KGaSi [P6$_3$/mmc] by DFT-HSE06 → cell volume per atom 27.4 Å3/atom